Computed values

Ti3MnZn2N [Fd-3m] by PBEsol → modulus of rigidity 92 GPa, Young's modulus 231 GPa
Mn2LaNaO6 [#51] by r²SCAN+U → modulus of rigidity 92 GPa, Young's modulus 236 GPa
Cu3Pd2K [#191] by r2SCAN → modulus of rigidity 41 GPa, Young's modulus 106 GPa
BiPtAc2Sb [#187] by r²SCAN+D4 → modulus of rigidity 30 GPa, Young's modulus 79 GPa
Mn3Te2Cl4 [#14] by r²SCAN+rVV10 → modulus of rigidity 14 GPa, Young's modulus 34 GPa
V3Sc2LuGe3 [#71] by r2SCAN → modulus of rigidity 61 GPa, Young's modulus 150 GPa
KMoO2 [R-3m] by r²SCAN+U → modulus of rigidity 57 GPa, Young's modulus 146 GPa
Bi2Se3 [#58] by r²SCAN+rVV10 → modulus of rigidity 15 GPa, Young's modulus 38 GPa; vs experimental value: Bi2Se3 (R-3m): Young's modulus = 58.6 GPa (thin film on sapphire, approximate value)
NiRbO2 [#122] by r²SCAN+U → modulus of rigidity 26 GPa, Young's modulus 69 GPa
Ru3Tc [#187] by r2SCAN → modulus of rigidity 201 GPa, Young's modulus 504 GPa
Na15Sn4ReO18F2 [P2] by r²SCAN+rVV10 → modulus of rigidity 48 GPa, Young's modulus 119 GPa
RhCrGe [#189] by r2SCAN → modulus of rigidity 71 GPa, Young's modulus 186 GPa